First-principles data

LAK on r2SCAN geometries predicts that a Zn atom (bonded to 4 O; 3.54 Å from the defect) at an O vacancy (charge 0; the missing O was bonded to 1 In and 3 Zn; nearest metals Zn at 1.6 Å, In at 1.6 Å, Zn at 2.3 Å, Zn at 3.0 Å and Zn at 3.1 Å) in amorphous InGaZnO4 of low density (4.75 g/cm³) (remark: such values missed their lab check; a learned potential made the glass; includes a lasting rearrangement of the glass; the sign means little, as η is near 1) has a quadrupole coupling C_Q of ⁶⁷Zn of 23.6 MHz.

HSE06 on r2SCAN geometries gives a Zn atom (bonded to 4 O at 1.91 to 2.12 Å) in amorphous oxide with a metal composition of In:Ga:Zn = 2:2:1 (defect-free, quenched sample 3) (remark: such values missed their lab check; a learned potential made the glass) a quadrupole coupling C_Q of ⁶⁷Zn of 21.5 MHz.

r²SCAN gives a Zn atom (neighbours O at 1.93, 1.99 and 2.17 Å; H at 1.60 Å; nearest metal Ga at 2.82 Å; 1.6 Å from the defect) at an O vacancy holding one H (charge -1; as H on metal; the missing O was bonded to 2 In, 1 Ga and 1 Zn; nearest metals Zn at 1.9 Å, In at 2.0 Å, In at 2.5 Å, Ga at 2.6 Å and Zn at 3.2 Å) in amorphous oxide with a metal composition of In:Ga:Zn = 2:1:2 (remark: such values missed their lab check; a learned potential made the glass; metals trap two of the electrons, and in HSE06 such forms are almost never as stable as charge +1) a quadrupole coupling C_Q of ⁶⁷Zn of 31.0 MHz and a field-gradient asymmetry η of 0.58.

r²SCAN gives a Zn atom (neighbours O at 1.92, 2.00 and 2.06 Å; H at 1.65 Å; nearest metal Zn at 2.81 Å; 1.65 Å from the defect) at an O vacancy holding one H (charge +1; as H on metal; the missing O was bonded to 1 In and 2 Zn; nearest metals Zn at 1.8 Å, In at 2.0 Å, Zn at 2.8 Å, Zn at 2.9 Å and Zn at 3.0 Å) in amorphous oxide with a metal composition of In:Ga:Zn = 1:1:2 (remark: such values missed their lab check; a learned potential made the glass) a quadrupole coupling C_Q of ⁶⁷Zn of -21.1 MHz and a field-gradient asymmetry η of 0.25.

r²SCAN predicts that a Zn atom (bonded to 4 O; to 5 O without the defect; 3.13 Å from the defect) at an O vacancy holding one H (charge -1; as H on metal; the missing O was bonded to 2 Ga and 2 Zn; nearest metals Ga at 1.1 Å, Ga at 1.7 Å, Zn at 2.5 Å, Ga at 3.2 Å and Zn at 3.4 Å) in a-GaZnO (Ga:Zn = 2:1) (remark: such values missed their lab check; a learned potential made the glass; metals trap two of the electrons, and in HSE06 such forms are almost never as stable as charge +1; includes a lasting rearrangement of the glass) has a quadrupole coupling C_Q of ⁶⁷Zn of -12.2 MHz and a field-gradient asymmetry η of 0.69.

r²SCAN gives a Zn atom (bonded to 4 O; 2.41 Å from the defect) at an O vacancy holding two H (charge +2; as one H on metal and a hydroxyl; the missing O was bonded to 2 In and 1 Ga; nearest metals Ga at 1.7 Å, In at 2.1 Å, Zn at 3.2 Å, In at 3.3 Å and Zn at 3.4 Å) in amorphous oxide with a metal composition of In:Ga:Zn = 5:1:6 (remark: such values missed their lab check; a learned potential made the glass) a quadrupole coupling C_Q of ⁶⁷Zn of 23.7 MHz and a field-gradient asymmetry η of 0.74.

r²SCAN gives a Zn atom (bonded to 4 O at 1.89 to 2.04 Å) in amorphous Ga-Zn oxide (Ga:Zn = 1:2) (defect-free, quenched sample 1) (remark: such values missed their lab check; a learned potential made the glass) a quadrupole coupling C_Q of ⁶⁷Zn of 22.2 MHz and a field-gradient asymmetry η of 0.39.

LAK on r2SCAN geometries predicts that a Zn atom (bonded to 4 O; 2.52 Å from the defect) at interstitial H (charge -1; as a hydroxyl; nearest metals Zn at 2.5 Å, Zn at 2.5 Å, Zn at 2.6 Å, In at 2.6 Å and In at 2.6 Å) in a-InZnO (In:Zn = 1:1) (remark: such values missed their lab check; a learned potential made the glass; metals trap two of the electrons, and in HSE06 such forms are almost never as stable as charge +1) has a quadrupole coupling C_Q of ⁶⁷Zn of 17.1 MHz.